DFT results

diamond cubic silicon, In(Si)-Au(Si) associate, charge -1, spin 1/2, about Cs symmetry, nucleus: Si with 4 Si at 2.36 Å, 3.82 Å from the atom with the most spin, mean of 2 alike | PBEsol on HSE06 geometries (remark: the isotropic part lacks core polarization) | isotropic hyperfine constant a(²⁹Si): -20.6 MHz | silicon-29 dipolar hyperfine coupling constant (A∥ − A_iso)/2: -3.50 MHz
zircon (ZrSiO₄), V(Zr), charge -1, spin 1/2, about C1 symmetry, nucleus: Si with 4 O at 1.58 to 1.66 Å, 3.25 Å from the atom with the most spin | DD-PBE0 on HSE06 geometries (remark: this charge is never the stable one; the state is in doubt; the isotropic part lacks core polarization) | isotropic hyperfine constant a(²⁹Si): 0.62 MHz | silicon-29 dipolar hyperfine coupling constant (A∥ − A_iso)/2: -0.36 MHz
4H-SiC (space group P63mc), B on Si's site next to S on C's site, 4H polytype, charge 0, spin 1/2, on the hexagonal site of C and the hexagonal site of Si, about Cs symmetry, nucleus: Si with 4 C at 1.88 to 1.89 Å, 3.1 Å from the atom with the most spin, mean of 2 alike | r²SCAN on HSE06 geometries (remark: the cell is far too small for this state; sensitive to the k-mesh; rough, as it's sensitive to the k-mesh; the isotropic part lacks core polarization) | isotropic hyperfine constant a(²⁹Si): -26.2 MHz | silicon-29 dipolar hyperfine coupling constant (A∥ − A_iso)/2: -1.58 MHz
α-quartz SiO2 (space group P3221), Ga on Si's site next to Mg on Si's site, charge 0, spin 1/2, about C1 symmetry, nucleus: Si with 4 O at 1.58 to 1.72 Å, 2.42 Å from the atom with the most spin | DD-PBE0 on HSE06 geometries (remark: the isotropic part lacks core polarization) | isotropic hyperfine constant a(²⁹Si): 12.6 MHz | silicon-29 dipolar hyperfine coupling constant (A∥ − A_iso)/2: -0.63 MHz
beta-silicon nitride (space group P6₃/m, hexagonal), Si(N)-C(N) associate, charge -1, spin 1/2, on the N site with 3 Si at a mean 1.73 Å and the N site with 3 Si at a mean 1.73 Å, about C1 symmetry, nucleus: Si with 1 C at 1.95 Å and 3 Si at 2.11 to 2.19 Å, part of the defect, 2.11 Å from the atom with the most spin | HSE06 hybrid DFT (remark: this charge is never the stable one; the isotropic part lacks core polarization) | isotropic hyperfine constant a(²⁹Si): -46.8 MHz | silicon-29 dipolar hyperfine coupling constant (A∥ − A_iso)/2: -8.82 MHz
α-quartz GeO2 (space group P3121), Si on Ge's site next to Y on Ge's site, charge 0, spin 1/2, about C1 symmetry, nucleus: Si with 4 O at 1.58 to 1.64 Å, part of the defect, 3.66 Å from the atom with the most spin | r²SCAN on HSE06 geometries (remark: a lower, rearranged state exists; the isotropic part lacks core polarization) | isotropic hyperfine constant a(²⁹Si): 0.84 MHz | silicon-29 dipolar hyperfine coupling constant (A∥ − A_iso)/2: -0.29 MHz
zinc-blende Si₀.₅Ge₀.₅ (space group F4̄3m, cubic), V(Si)-Sn(Ge) associate, an ordered alloy, charge 0, spin 1, about C3v symmetry, nucleus: Si with 4 Ge at 2.40 Å, 5.99 Å from the atom with the most spin, mean of 6 alike | PBEsol on HSE06 geometries (remark: the ground state is unsure; probably depends on the cell's size; the isotropic part lacks core polarization) | isotropic hyperfine constant a(²⁹Si): -1.17 MHz | silicon-29 dipolar hyperfine coupling constant (A∥ − A_iso)/2: -0.88 MHz
θ-aluminum oxide (space group C2/m, monoclinic), V(O)-Si(Al) associate, charge 0, spin 1/2, on the Al site with 4 O at a mean 1.77 Å and the O site with 3 Al at a mean 1.79 Å, about C1 symmetry, nucleus: Si with 3 O at 1.70 to 1.75 Å and 1 Al at 2.45 Å, part of the defect, 3.27 Å from the atom with the most spin | r²SCAN on HSE06 geometries (remark: the isotropic part lacks core polarization) | isotropic hyperfine constant a(²⁹Si): -376 MHz | silicon-29 dipolar hyperfine coupling constant (A∥ − A_iso)/2: -24.0 MHz
cubic yttria (space group Ia3̄, cubic), Si(Y), charge 0, spin 1/2, on the Y site with 6 O at a mean 2.28 Å, about C1 symmetry, nucleus: Si with 4 O at 1.66 to 1.69 Å, part of the defect, 3.77 Å from the atom with the most spin | PBEsol on HSE06 geometries (remark: this charge is never the stable one; the isotropic part lacks core polarization) | isotropic hyperfine constant a(²⁹Si): -31.1 MHz | silicon-29 dipolar hyperfine coupling constant (A∥ − A_iso)/2: -0.66 MHz
Si2N2O (space group Cmc21), Al on Si's site next to B on Si's site, charge 0, spin 1, about C1 symmetry, nucleus: Si with 1 O at 1.60 Å and 3 N at 1.70 to 1.81 Å, 4.29 Å from the atom with the most spin | r²SCAN on HSE06 geometries (remark: the isotropic part lacks core polarization) | isotropic hyperfine constant a(²⁹Si): 13.0 MHz | silicon-29 dipolar hyperfine coupling constant (A∥ − A_iso)/2: 0.25 MHz
monoclinic HfO2 (space group P21/c), Si on Hf's site next to Sn on Hf's site, charge +1, spin 1/2, about C1 symmetry, nucleus: Si with 4 O at 1.64 to 1.67 Å, part of the defect, 2.84 Å from the atom with the most spin | r²SCAN on HSE06 geometries (remark: the isotropic part lacks core polarization) | isotropic hyperfine constant a(²⁹Si): 17.3 MHz | silicon-29 dipolar hyperfine coupling constant (A∥ − A_iso)/2: -0.56 MHz